H2O2* → 2 OH* on Cp-precovered Mo(110) (2.3 Cp/nm²), 1.75 nm² surface supercell; harmonic transition-state theory on r2SCAN+rVV10//rev-vdW-DF2 (remark: the same calculation in rev-vdW-DF2 missed its lab check on clean surfaces' barriers; no saddle, as the path falls straight to the products; may be too fast, as any rise to the separated fragments isn't counted; a reactant or product has no intact minimum); log10(k_rev/s⁻¹) at 300 °C, per site at unit coverages: -33.8
reaction Ru(PhEt)(chd)* → Ru(cyclo[CH2CHCHCHCHCH])(PhEt)* + H* on Ru(10-15), PhEt: ethylbenzene, chd: 1,3-cyclohexadiene; harmonic transition-state theory on r2SCAN+rVV10//rev-vdW-DF2 (remark: the same calculation in rev-vdW-DF2 missed its lab check on barriers; an adsorbate's ring lies on the surface, and has nearly left its metal); log10(k_rev/s⁻¹) at 300 °C, per site at unit coverages: 5.3
Ru(cyclo[CH2CHCHCHCHCH])(C6H6)* → Ru(C6H6)* + cyclo[CH2CHCHCHCHCH]* on the Al/Ru-terminated RuAl(110) surface; harmonic transition-state theory on RPBE//rev-vdW-DF2; log10(k_rev/s⁻¹) at 300 °C, per site at unit coverages: -3.8
the reaction cyclo[C(CH2CH)CHCHCHCH]* + O* → cyclo[C(CH2C)CHCHCHCH]* + OH* on Ir(100); harmonic transition-state theory on rev-vdW-DF2 (remark: this method missed its lab check on barriers); log10(k_rev/s⁻¹) at 300 °C, per site at unit coverages: 8.5